| crystal | system | functional | remark | lg(k/s⁻¹) for passage over the barrier from the adsorbed state at 100 °C | lg(k/s⁻¹) for passage over the barrier from the adsorbed state at 200 °C | lg(k/s⁻¹) for passage over the barrier from the adsorbed state at 300 °C | lg(k/s⁻¹) for passage over the barrier from the adsorbed state at 400 °C |
|---|---|---|---|---|---|---|---|
| α-cristobalite SiO₂(101) with a single-silanol surface concentration of 4.9 × 10¹⁴ cm⁻² | reaction Mg-O-H* + InMe3 → Mg-O-InMe2* + CH4 (next cycle's ligand exchange; following O-H* + MgCp2 → O-Mg(C5H5)* + CpH and then O-Mg(C5H5)* + H2O → O-Mg(OH)* + CpH; the grafted Mg is bonded to two O and one OH of the surface), 1.63 nm² cell | transition-state theory on r²SCAN+rVV10 | this method missed its lab check on barriers; the reference surface relaxed to a lower form; the starting fragment isn't quite the equation's | 10.5 | 11.0 | 11.4 | 11.6 |